triclinic Mg₃Mn₅O₄(BO₃)₄ (space group P1, #1); r2SCAN meta-GGA; formation energy -2.50 eV atom⁻¹
orthorhombic MgAg₂Au₃ (space group Cmmm, #65); r2SCAN meta-GGA; density 13.27 g/cm3; signed distance to the hull of all other phases (positive above) 14 meV atom⁻¹; cohesive energy (E_coh) 3.22 eV atom⁻¹; total density of states (TDOS) at E_F 0.28 per eV per atom
ZrRh2Au (space group Fm-3m); r2SCAN meta-GGA; average volume per atom 16.4 Å³/atom
tetragonal SrHg₂In₂ (space group I4/mmm, #139); r²SCAN+rVV10; bulk modulus B_0 51 GPa
CaMgGeO4 (space group Pnma); r2SCAN meta-GGA; average volume per atom 12.8 Å³/atom
trigonal TiVPbC (space group P3̄m1, #164); r2SCAN meta-GGA (remark: the magnetic order is undecided); magnetic moment per atom 0.00 Bohr magnetons per atom
orthorhombic CsPrCdTe₃ (space group Cmcm, #63); r2SCAN meta-GGA; κ_L along the highest-κ direction at 300 K (r2SCAN, BTE) 1.04 W/m·K
tetragonal FeCrTeO₆ (space group P4̄2₁m, #113); r2SCAN meta-GGA; density 5.78 g/cm3; signed distance to the hull of all other phases (positive above) 1 meV atom⁻¹; cohesive energy (E_coh) 4.71 eV atom⁻¹
rhombohedral RhTe₆Cl₃ (space group R3̄c, #167); r²SCAN+rVV10; lattice thermal conductivity κ_a at 300 K from r2SCAN BTE calculations 0.69 W/m·K; lattice thermal cond. κ_latt ∥ b (T = 300 K, r2SCAN, Boltzmann eq.) 0.69 W/m·K; lattice thermal conductivity along [001] at 300 K obtained by solving the BTE with r2SCAN force constants 2.94 W/m·K; MFP below which phonons contribute 50% of κ_lat at 300 K (r²SCAN, BTE) 19.2 nm; isotopically pure average lattice thermal conductivity at 300 K (r2SCAN, BTE) 1.45 W/m·K; four-phonon (4ph) share of scattering among the phonons responsible for heat transport at 300 K from the Peierls–Boltzmann equation in r2SCAN 14.0 %
AgMg2InTe4 (space group I-42m); G0W0 from r²SCAN, with spin-orbit coupling where it matters, at 300 K; p-type DOS effective mass m_d* at the G₀W₀ level 1.00 m_0
kappa-Zr₉Mo₄O₃; r2SCAN meta-GGA; bulk modulus B_0 165 GPa
orthorhombic Ni₂Se (space group Cmcm, #63); r2SCAN meta-GGA; formation energy -0.19 eV atom⁻¹
WC-type ZrSe; DFT (PBEsol); formation energy -1.48 eV atom⁻¹
La2PbHO (space group I-4m2); r²SCAN+rVV10; average volume per atom 21.9 Å³/atom
Li6Mg (space group R-3), (14-50) surface; r2SCAN meta-GGA (remark: perhaps lowered by a distortion); surface energy σ 0.53 J/m^2
HfZr3O (space group Pm-3m); r2SCAN meta-GGA; rms electron velocity at the Fermi level 4.75 10⁵ m/s; Drude plasma frequency for E ∥ a 4.63 eV; b-axis plasma frequency 4.63 eV; plasma energy along the c direction 4.63 eV